PET-MAD, by classical dynamics run on Be19SiO2N10 [P63/mmc], element: Be, temperature: 1200, vacancies: 2 finished: log₁₀ D*(Be) (value or upper bound, 1200 K, 2% Be vacancies, uMLIP MD) = -6.92 cm²/s, activation energy for Be diffusion with 2% Be vacancies from MD with a universal potential = 0.94 eV